Simulation summary

Formula  Symmetry  Method  ΔH_f [eV atom⁻¹]
Fe2Co21B6  Fm-3m  DFT (PBE)  -0.17